PBEsol run on ordered AlAs0.5Sb0.5 (Pmm2) finished: electron effective mass m* = 0.22 m₀
HSE06 run on CaZr2Ni2 (I4/mmm) finished: N(E) within ~0.2 eV of EF = 0.340 states/eV per atom, isotropic shear modulus μ (Hill approximation) = 37.74 GPa, Young's modulus (Voigt–Reuss–Hill average) = 98.99 GPa, elastic tensor component C11 = 162.0 GPa, elastic tensor component C12 = 59.59 GPa, elastic tensor component C13 = 69.30 GPa